## bare tetragonal SrTiO3(001), SrO-ended, etch step CCl4(g) → CCl3 (on 1 Sr) + Cl (on 2 Sr), where the CCl3 is held only through its Cl, with no bond from its C to the surface (CCl4 breaking its C-Cl bond), 1.21 nm² cell
r2SCAN+rVV10 results
remark: a structure isn't fully relaxed
r(Cl-C) at the TS, bond broken: 3.13 Å
minimum possible magnitude of the TS imaginary frequency: 84 cm⁻¹